DFT results

We ran PBE on a (11-20)-oriented surface of hexagonal close-packed elemental ruthenium (4.1 Å film) and found that its density of electronic states g(E) within roughly 0.2 eV on either side of the Fermi level is 1.485 states/eV per atom.

When a (010)-oriented surface of PbSnSi₃CGe₄ [Cm] (7.8 Å film) is calculated with PW91, the density of electronic states g(E) within roughly 0.2 eV on either side of the Fermi level is 0.296 states/eV per atom.

We ran PBEsol on a (110)-oriented surface of ThSi2-type barium digermanide (5.0 Å film) and found that its density of electronic states g(E) within roughly 0.2 eV on either side of the Fermi level is 0.270 states/eV per atom.

When the (110) surface of HfTa2Mo2C5 [C2/m] (5.9 Å film) is calculated with PBE, the density of electronic states g(E) within roughly 0.2 eV on either side of the Fermi level is 0.436 states/eV per atom.

We ran PBE on a (101)-oriented surface of C16 NiZr₂ [I4/mcm] (4.1 Å film) and found that its density of electronic states g(E) within roughly 0.2 eV on either side of the Fermi level is 1.271 states/eV per atom.

When a (010)-oriented surface of ordered Ta₀.₅Nb₀.₅Al₃ [C2/m] (9.6 Å film) is calculated with PBE, the density of electronic states g(E) within roughly 0.2 eV on either side of the Fermi level is 0.436 states/eV per atom.

We ran PBEsol on a (110)-oriented surface of B2 AuLu [Pm-3m] (14.8 Å film) (remark: doubtful) and found that its density of electronic states g(E) within roughly 0.2 eV on either side of the Fermi level is 0.666 states/eV per atom.

When a (001)-oriented surface of rocksalt indium mononitride (4.7 Å film) is calculated with optB88-vdW, the density of electronic states g(E) within roughly 0.2 eV on either side of the Fermi level is 0.264 states/eV per atom.

When a (100)-oriented surface of SnInCu₂Au₂ [I4mm] (8.0 Å film) is calculated with PBEsol, the density of electronic states g(E) within roughly 0.2 eV on either side of the Fermi level is 0.368 states/eV per atom.

We ran r2SCAN on the (010) surface of CoCuAl2 [Cmmm] (9.8 Å film) and found that its density of electronic states g(E) within roughly 0.2 eV on either side of the Fermi level is 0.720 states/eV per atom.

When a (110)-oriented surface of fluorite-type scandium(II) hydride (6.7 Å film) is calculated with r2SCAN, the density of electronic states g(E) within roughly 0.2 eV on either side of the Fermi level is 0.260 states/eV per atom.

We ran rVV10 on a two-dimensional (2D) nanosheet of TaHfSe₂Te₂ [Pm] (2 layers) and found that its density of electronic states g(E) within roughly 0.2 eV on either side of the Fermi level is 0.499 states/eV per atom.

When HfZrC2 [P4/mmm] is calculated with PBEsol, the density of electronic states g(E) within roughly 0.2 eV on either side of the Fermi level is 0.142 states/eV per atom.

When MnFeCo [P3m1] is calculated with PBE, the density of electronic states g(E) within roughly 0.2 eV on either side of the Fermi level is 1.375 states/eV per atom and the ⟨vF⟩ is 2.930 10⁵ m/s.

When a (010)-oriented surface of TiWO₄ [Cmmm] (13.7 Å film) is calculated with PBEsol, the density of electronic states g(E) within roughly 0.2 eV on either side of the Fermi level is 0.622 states/eV per atom.

When PbTi₃ [P6₃/mmc] is calculated with r2SCAN, the density of electronic states g(E) within roughly 0.2 eV on either side of the Fermi level is 1.108 states/eV per atom.